Computed values

A H interstitial (H<sub>i</sub>) in orthorhombic HfO<sub>2</sub> (hafnium oxide) (Pca2<sub>1</sub>) (charge 0, spin 1/2, about C1 symmetry, nucleus: Hf with 7 O at 2.08 to 2.25 Å and 1 H at 2.54 Å, 2.54 Å from the atom with the most spin) was studied in r2SCAN on HSE06 geometries (remark: this charge is never the stable one; the electron may be partly the host's own), where its net spin within the atom's Voronoi cell equals 0.179 electrons.
Within r2SCAN+rVV10, the reaction Hf* + 4 F* + 3 Hacac(g) → Hf vacancy + HfF(acac)3(g) + 3 HF(g) at a top Hf atom (originally bonded to 6 F) on HfF4(100) (1.52 nm² cell) (remark: this method missed its lab check on which materials etch) is found to have an energy change of the overall reaction per etched atom of 3.33 eV.
the gas-phase dissociative electron attachment e⁻ + GaCl2(dmae) → GaCl2 + dmae⁻ (dmae: 2-dimethylaminoethoxo) was studied in PBE0-D3(BJ)//ωB97X-D3(BJ) (remark: not checked against measurements), where its thermochemical reaction threshold ΔE(0 K) equals 2.93 eV.
Within transition-state theory on r2SCAN+rVV10, the reaction C4H7O* → C3H7* + CO* at a full inhibitor layer of butanal (bound by butanal → C4H7O* + H*; 3.8 per nm²) on bare C54-TiSi2(001) (1.57 nm² cell) (remark: this method missed its lab check on layers' densities and losses; the products may lie far above their lowest places; the slab has a lower form) is found to have a log10 of the reverse rate constant in s⁻¹ at 250 °C of 11.8.